First-principles data

According to r2SCAN with HSE06 band edges, a Sb_i center in Li3SmSb2 in P-3m1, trigonal (in the growth limit that most favours this defect) (remark: further charges may be stable) has a formation energy with the Fermi level at midgap of 3.33 eV.
At the r2SCAN with HSE06 band edges level, N on O's site in monoclinic Dy2O3 in C2/m (site 2a at 0 0 0, in the growth that favours it most) (remark: further charges may be stable) shows a formation energy with the Fermi level at midgap of 1.07 eV.
At the r2SCAN with HSE06 band edges level, As on S's site in BaRh2Ge4S6 in Pbca (site 8c at 0.13 0.22 0.88, in the growth that favours it most) shows a formation energy with the Fermi level at midgap of 0.67 eV.
At the r2SCAN with HSE06 band edges level, Fe on Cd's site in CdBe2Se3 in Fdd2 (in the growth that favours it most) shows a formation energy with the Fermi level at midgap of 0.21 eV.